First-principles data

Compound  Case  Theory  Remark  Result
c-silicon  indium-tin pair (In_Si–Sn_Si), charge 0, spin 1/2, about C3v symmetry, nucleus: Si with 4 Si at 2.35 to 2.36 Å, 5.86 Å from the atom with the most spin, mean of 3 alike  PBEsol on HSE06 geometries  -  site spin magnetisation (Voronoi-cell integration) 0.014 electrons
Si–Ge bond cleavage in SiF3-GeH3 (a cluster model of SiGe) by HF in aqueous solution  with 3 extra explicit water molecules and 1 M etchant, via an associative route  r2SCAN-D4/SMD//B3LYP-D4  this method missed its lab check; a lower path may exist; ωB97M-V's barriers for Ge and SiGe are far above those from measured etch rates  Gibbs free energy of activation ΔG‡ at 25 °C for the greatest climb from the reactants or any previously reached minimum 77.9 kJ/mol; log10 k (Eyring, per bond, k in s⁻¹, 25 °C, 1 M etchant) -0.9
bare W(110) versus amorphous SiO2 with 4.1 OH per nm²  initial uptake of bis(diethylamino)silane after the inhibitor aniline (100 Pa; a full layer wherever it stays), precursor at 10 Pa  transition-state theory on optB88-vdW//r2SCAN+rVV10 (no better than guessing on published processes)  r2SCAN+rVV10 missed its lab check on sticking probabilities; first steps on ideal surfaces, not a film's selectivity; one patch of a glass that a learned potential made; the reference surface relaxed to a lower form; the slab has a lower form; this approach missed its lab check on selectivity; uptake on W(110) may be too high  base-10 logarithm of the uptake rate on W(110) relative to SiO2 at 150 °C 0.0; base-10 logarithm of the uptake rate on W(110) relative to SiO2 at 250 °C 0.0; base-10 logarithm of the uptake rate on W(110) relative to SiO2 at 350 °C 0.3
isolated B⁰–Cd⁰ atom pair  head-on impact, CM-frame energies, lowest electronic state obtained  scalar-relativistic LDA  not checked against measurements  minimum approach distance at an energy of 1 eV 1.698 Å; minimum approach distance at an energy of 3 eV 1.555 Å; minimum approach distance at an energy of 10 eV 1.319 Å; minimum approach distance at an energy of 30 eV 1.066 Å; minimum approach distance at an energy of 100 eV 0.808 Å; minimum approach distance at an energy of 300 eV 0.603 Å
gas-phase dissociation B(OMe)3 → B(OMe)2 + OCH3  -  PBE0-D3(BJ)//ωB97X-D3(BJ)  not checked against measurements  energy required to break the bond at T = 0 K 5.49 eV
Si dangling bond (backed by two Ge and one O) with added Cl near the interface of HfO2/SiO2 on Si0.75Ge0.25(001) strained to Si  d = 0.4 Å from interface 4 into Si0.75Ge0.25, lower Si0.75Ge0.25(001)/SiO2 interface  r2SCAN  one site in one model; the site was built around H, so may be tight; a lower structure may be missing; not checked against measurements  E_pass (vs. Cl2 molecules, EF at Si0.75Ge0.25 midgap, exothermic if negative) -3.19 eV; passivation reaction energy (negative if exothermic) from HCl, releasing 1/2 H2 (Fermi level at mid-gap of Si0.75Ge0.25) -2.22 eV
gas-phase ion-pair formation e⁻ + HfF4(py) → HfF3(py)⁺ + F⁻ + e⁻  py: pyridine  PBE0-D3(BJ)//ωB97X-D3(BJ)  not checked against measurements  minimum energy thermochemically required for the reaction at 0 K 8.79 eV
gas-phase reaction Si(vinyl)F3 → SiHF3 + C2H2  -  transition-state theory on ωB97M(2)//PBE0-D3(BJ)  not checked against measurements  log10 of the HPL rate constant k∞ in s⁻¹ at 200 °C -29.6; log10 of the HPL rate constant k∞ in s⁻¹ at 300 °C -22.1; log10 of the HPL rate constant k∞ in s⁻¹ at 400 °C -16.8
amorphous InGaZnO4 of low density (5.24 g/cm³)  O atom (bonded to 1 In, 1 Ga and 1 Zn at 1.82 to 2.15 Å), defect-free, quenched sample 7  r2SCAN with semicore states  such values missed their lab check; a learned potential made the glass  ¹⁷O quadrupolar coupling constant C_Q 5.22 MHz
CH3C(N)NC(ads) → CH3CN(ads) + CN(ads) on mixed-terminated (Al/Co) CoAl(110)  -  harmonic transition-state theory on RPBE//rev-vdW-DF2  -  log10 of the reverse rate coefficient in s⁻¹ per surface site at 300 °C, for unit coverages of the reacting species 1.9
amorphous SiO2 with 4.1 Si-CH3 groups/nm²  C atom (in a molecule with no bond to the surface; bonded to 3 H and C; one of 4 alike) of intact adsorbed Hf(NEtMe)4, surface coverage 0.69 nm⁻²  r2SCAN on r2SCAN+rVV10 geometries  one small patch, and a learned potential made the glass  C Bader charge (ground state) 0.00 e; Bader charge of C with the core hole (hole charge included) -1.10 e; change in adsorbate Bader electron population from the ground state to the core-hole state (overestimates electron transfer) 0.04; initial-state C 1s CLS range over like atoms (max − min) 0.36 eV
substitutional Ta on the Ni site 0.7 Å below the Ni-terminated δ-Ni2Si(100) surface  crystal axes b, a, c in order of increasing length  r2SCAN+rVV10 on rescaled rev-vdW-DF2 geometries  the same calculation in rev-vdW-DF2 missed its lab check on pure metals; the clean slab may be magnetic; a host atom moved far off its site  Ta_Ni defect formation energy (μ_Ta from solid Ta, μ_Ni from ferromagnetic bulk Ni) 1.46 eV
Al_Ir in IrSi(011) (Si-terminated, site depth 3.5 Å)  crystal axes b, a, c in order of increasing length  BEEF-vdW on rescaled rev-vdW-DF2 geometries  the same calculation in rev-vdW-DF2 missed its lab check on pure metals; a whole plane shifted sideways, so it may depend on the slab's size  substitutional energy of Al at the Ir site (μ_Al and μ_Ir from the pure solids) 0.47 eV
gaseous SeOF2  name: difluorooxoselenium  ωB97X-D3(BJ)  -  energy of zero-point vibrations 0.213 eV
indium zinc oxide (amorphous, 5 In per 1 Zn)  In atom (bonded to 6 O at 2.12 to 2.26 Å), non-defective cell, melt-quench realization 1  LAK on r2SCAN geometries  such values missed their lab check, which had only other elements; a learned potential made the glass  ¹¹⁵In NMR quadrupolar coupling parameter C_Q 147 MHz
electron-attachment-induced fragmentation of vapor-phase C2HF5 into CF3CHF⁻ and neutral F  parent molecule: pentafluoroethane  B2GP-PLYP-D3(BJ)//ωB97X-D3(BJ)  not checked against measurements  minimum energy thermochemically required for the reaction at 0 K 3.53 eV
amorphous In2O3  O atom (bonded to 3 In; 3.57 Å from the defect) at interstitial H (charge +1; as a hydroxyl; nearest metals In at 2.7 Å, In at 2.8 Å, In at 3.1 Å, In at 3.2 Å and In at 3.2 Å)  HSE06 on r2SCAN geometries  such values missed their lab check; a learned potential made the glass; includes a lasting rearrangement of the glass  ¹⁷O quadrupolar coupling constant C_Q 4.89 MHz
2H-MoS2:Ta (P63/mmc, [Ta] = 3.7×10²⁰ cm⁻³, 2% of Mo sites)  bulk layered host at its undoped r2SCAN+rVV10 lattice constants, regularly spaced neutral dopants, without spin-orbit effects  r2SCAN on r2SCAN+rVV10 geometries  not checked against measurements  impurity scattering potential for holes (rms matrix element times cell volume) at q = 0.46 Å⁻¹ and 0.31 eV from the valence band edge 110 eV Å³
a-InGaZnO (In:Ga:Zn = 10:1:1)  O atom (bonded to 3 In and 1 Zn; 2.88 Å from the defect) at an O vacancy holding one H (charge -1; as H on metal; the missing O was bonded to 3 In; nearest metals Ga at 1.6 Å, In at 2.1 Å, In at 2.1 Å, In at 2.2 Å and In at 3.9 Å)  r2SCAN  such values missed their lab check; a learned potential made the glass; it may ionize in a larger cell; metals trap two of the electrons, and in HSE06 such forms are almost never as stable as charge +1  ¹⁷O quadrupolar coupling constant C_Q 2.75 MHz; asymmetry parameter η of the electric field gradient tensor 0.37
wz-Zn0.67Mg0.33O with 6.25% of the O sites vacant and no compensating defects  stress-free, Zn32Mg16O45 SQS supercell, one configuration  LDA  not checked against measurements  static dielectric constant perpendicular to c at fixed strain 8.34; static dielectric constant along c at fixed strain 9.32
the gas-phase reaction Ti(NMe2)3(OSiH3) → Ti(NMe2)2(OSiH3) + NMe2  -  ωB97M(2)//PBE0-D3(BJ)  not checked against measurements  bond dissociation enthalpy at 298 K 336.9 kJ/mol
interstitial H near the interface of amorphous HfO2 on amorphous Al2O3  0.3 Å into the amorphous Al2O3 from interface 2, bonded to 1 O at charge +1, bonded to 2 Hf at charge -1  HSE06  one site in one model; shallow levels aren't counted; its depth differs with its charge  stable defect charge at EF − EV = 0, with EV that of a-HfO2 1 e; stable charge state with the Fermi level at the conduction band minimum of a-HfO2 -1 e
a-Si3N4 with NH2 and NH surface densities of 4.3 and 4.3 nm⁻²  band of the antisymmetric N-H stretch of NH2 bonded to Si (the lower in wavenumber of 2 such; 2 modes per cell), in-plane cell area of 1.2 nm²  PBEsol  such values missed their lab check in r2SCAN+rVV10; one small patch, and a learned potential made the glass  harmonic vibrational frequency (intensity-weighted average) 3488 cm^-1
the aqueous equilibrium [WO2F2(H2O)2] ⇌ [WO2F2(OH)(H2O)]⁻ + H⁺  -  ωB97M-V/SMD//B3LYP-D4 with no outer waters and a literature proton hydration energy  this method missed its lab check; the method's mean absolute error on like measurements is 4.1 log units  pK_a at 25 °C -2.0; standard reaction Gibbs energy at 25 °C -11.2 kJ/mol